Within PBE+U, Co3 Mn1 O7 Si1 (P6$_3$) is found to have a net moment of 0.0 μB per atom.
zinc-blende CdS (F-43m) (+3% uniaxial strain along [001]) was studied in WC, where its theoretical smallest direct gap equals 0.915 eV. Experimentally, unstrained CdS (sphalerite, F-43m) has a band gap of 2.42 eV (298 K).
Ba1 O6 Sr1 Ti2 (P4/mmm) (+1.5% uniaxial strain along [001], other dimensions held) was studied in PBE (remark: doubtful), where its hole mass (harmonic mean over directions) equals 1.181 m_e.
Within PBEsol, Ce1 Cu1 Sn1 (P6$_3$mc) (on the lattice of CeAgSn) is found to have a mean distance to the nearest neighbour of 2.901 Å and a mean distance from the Cu site to its 7 nearest neighbours of 2.951 Å.